According to MS-PBEl, TlYSSe (P-6m2, No. 187) has a calculated smallest direct gap of 2.675 eV.

According to CAM-B3LYP, AuRb2Cl (Cmcm, No. 63) has a calculated smallest direct gap of 3.495 eV.